At the transition-state theory on rev-vdW-DF2 on r²SCAN+rVV10 geometries level, one F atom on free-standing graphene with a divacancy whose 4 rim atoms each carry one H (remark: not checked against measurements; the highest hop lies on one face, not in the crossing; rough, by a factor of ten or more; no tunnelling) shows a lg(k_cross/s⁻¹) for the barrier through the sheet (from the landing site, 25 °C) of -15.2 and a lg(k_cross/s⁻¹) for the barrier through the sheet (from the landing site, 400 °C) of 0.7.